OH adsorbed on β-Si3N4(10-10) with 4.5 NH2 and 4.5 NH per nm², coverage 0.76 per nm², reacted: OH2 (with H from the surface, unbound) | rev-vdW-DF2//r²SCAN+rVV10 (remark: not checked against measurements; other products may be lower) | E_ads for reactive adsorption from the gas phase (negative if exothermic) -1.71 eV
gaseous Sb(NCO)3⁻, doublet, anion of: tris(isocyanato)antimony | ωB97X-D3(BJ) | net atomic charge of antimony in the Hirshfeld scheme 0.43 e | least positive Hirshfeld charge on one isocyanato ligand -0.55 e | most positive Hirshfeld charge on one isocyanato ligand -0.35 e | Hirshfeld spin population ρ_spin(Sb) 0.80 | lowest Hirshfeld spin population on one isocyanato ligand 0.06 | highest Hirshfeld spin population on one isocyanato ligand 0.08
HfO2 in Pca21, Al on Hf's site next to Si on Hf's site, in its lowest form at each charge | DFT-r2SCAN (remark: not checked against measurements) | relaxation volume for q = -3, EF at the VBM 9.3 Å3 | relaxation volume ΔV_rel of the -3 charge state, Fermi energy at the conduction band edge 4.0 Å3 | linear strain dependence of the formation energy under in-plane biaxial tension on (001), defect charge -3, Fermi level pinned at the valence band edge -279 meV/% | dE_f/dε (uniaxial stress ∥ [100], tensile ε > 0, q = -3, EF = E_VBM) -20 meV/%
surface reaction (CH3)3CNH2_ads → CH3C(CH2)(CH3)NH2_ads + H_ads on Mo(110) with 10.7 × 10¹⁴ cm⁻² of preadsorbed CO, cell cross-section 1.12 nm^2 | harmonic transition-state theory on RPBE//rev-vdW-DF2 (remark: may be too fast, as any rise to the separated fragments isn't counted) | lg(k_fwd/s⁻¹) at 200 °C -23.0 | lg(k_fwd/s⁻¹) at 300 °C -17.4 | lg(k_fwd/s⁻¹) at 400 °C -13.4